Computed values

Compound & Space group & Case & Functional & Remark & Result \\
\hline
wurtzite CdS (P63mc) with I on 1.39% of the S sites (2.8×10²⁰ cm⁻³) & - & periodic array of neutral dopants, at the undoped r2SCAN+rVV10 lattice, no spin-orbit coupling & LAK on r²SCAN geometries & not checked against measurements & Fermi level above the conduction band edge (undoped host with as many electrons in jellium) 0.625 eV \\
Nb diffusion along the Σ5 (310)[001] symmetric tilt grain boundary in fcc Rh & - & - & GGA-PBEsol & the same calculation in r2SCAN missed its lab check; may depend on the cell's width & migration barrier of the Nb interstitial or interstitialcy (along [001]) 0.73 eV \\
interstitial O near the interface of Al2O3 on Al0.25Ga0.75N(0001) & - & 5.4 Å into the Al0.25Ga0.75N from interface 2, the N face, (000-1), of Al0.25Ga0.75N against Al2O3, bonded to 2 Al + 2 Ga at charge +2, bonded to 2 Al + 1 N at charge 0 & r²SCAN & one site in one model; shallow levels aren't counted; includes a wider rearrangement of the stack; the defect moves or rebonds away from this site & stable charge with the Fermi level at the VBM of Al0.25Ga0.75N 2 e; stable charge with the Fermi level at the CBM of Al0.25Ga0.75N 0.00 e \\
reactant complex of the gas-phase insertion Si(CH3)3(N(CH3)2) + SiHCl → CH3N(CH3)Si(CH3)2SiHClCH3 & - & singlet state & r²SCAN-D4//ωB97X-D3(BJ) & not checked against measurements & enthalpy at 298 K relative to the separated reactants -124.4 kJ/mol \\
the reaction HI* → H* + I* on Ru(0001) precovered with 1.3 dmpd per nm² & - & 1.59 nm² cell, dmpd: 2,4-dimethylpentadienyl & harmonic transition-state theory on r²SCAN+rVV10//rev-vdW-DF2 & the same calculation in rev-vdW-DF2 missed its lab check on clean surfaces' barriers; an adsorbed state may be short-lived; the saddle is mainly another motion than the bond's breaking & log10 of the forward rate constant in s⁻¹ (200 °C) 9.7; log10 of the forward rate constant in s⁻¹ (300 °C) 10.2; log10 of the forward rate constant in s⁻¹ (400 °C) 10.6 \\
cubic In$_2$O$_3$ & - & Na$_\text{In}$ defect, In site, CN = 6 (O), d$_{avg}$ = 2.19 Å, M = 1 μB (q = +1), 0 μB (q = 0) & HSE & the same atoms are lower as another defect; the carrier changes its orbital on the way; such barriers missed their lab check, and real ones can be far lower & classical capture barrier from the configuration-coordinate curves (electron capture at charge +1) 0.19 eV \\
amorphous ternary oxide containing gallium and zinc in a mole ratio of 1 to 5 & - & O atom (bonded to 2 Ga and 1 Zn; 2.73 Å from the defect) at interstitial H (charge -1; as a hydroxyl; nearest metals Zn at 2.4 Å, Zn at 2.4 Å, Zn at 2.5 Å, Ga at 2.6 Å and Zn at 2.8 Å) & LAK on r²SCAN geometries & such values missed their lab check; a learned potential made the glass; metals trap two of the electrons, and in HSE06 such forms are almost never as stable as charge +1 & quadrupole coupling C_Q of ¹⁷O 4.96 MHz \\
freestanding (100)-oriented antipolar Pbca ZrO$_2$ thin film with a thickness of 6 cation layers & - & orientation given for a 10.1 × 5.3 × 5.1 Å bulk cell, each surface carrying 1 adsorbed HCl per 27 Å² & one-shot HSE06 on r²SCAN+rVV10 orbitals and geometries & not checked against measurements; the bare film is only metastable & energy change from the bare film (per HCl taken up, negative if favorable) -1.843 eV \\
interstitial O atom near the interface of SiO$_2$ with GaN(1$\bar{1}$00) & - & 0.7 Å into the amorphous SiO2 from interface 1, bonded to 2 Ga + 1 Si at charge +2, bonded to 1 Ga + 1 Si at charge -2, Fermi level at the VBM of GaN, against O2 molecules & HISS & one site in one model; includes a wider rearrangement of the stack; the defect moves or rebonds away from this site; not checked against measurements & formation energy (charge +2) -2.66 eV; formation energy (charge +1) -1.30 eV \\
amorphous ternary oxide containing indium and gallium in a mole ratio of 3 to 1 & - & O atom (bonded to 4 In; to 3 In without the defect; 3.54 Å from the defect) at an O vacancy with one H 3.6 Å away (charge -1; as H on metal; the missing O was bonded to 3 In and 1 Ga; the metals nearest to the vacant site are Ga at 1.3 Å, In at 1.7 Å, In at 2.6 Å, In at 2.6 Å and In at 3.7 Å) & r²SCAN & such values missed their lab check; a learned potential made the glass; metals trap two of the electrons, and in HSE06 such forms are almost never as stable as charge +1 & quadrupole coupling C_Q of ¹⁷O -2.54 MHz; field-gradient asymmetry η 0.55 \\
beta-Ga2O3 & C2/m & Br on O's site, charge +2, spin 1/2, on the O site with 3 Ga at a mean 1.91 Å, about C1 symmetry, nucleus: Ga with 6 O at 1.90 to 2.08 Å, 2.08 Å from the atom with the most spin & PBEsol on HSE06 geometries & this charge is never the stable one; the isotropic part lacks core polarization & isotropic ⁶⁹Ga hyperfine coupling a -32.5 MHz; axial ⁶⁹Ga hyperfine coupling b (A∥ = a + 2b) -0.52 MHz \\
Al$_3$GaP$_4$ & P$\bar{4}$3m, cubic & Ru$_\text{i}$ defect, ordered phase of the alloy & r²SCAN with HSE06 band edges & a lower state may be missing; a charge may not be stable; a further charge may be stable & lowest stable charge -2 e \\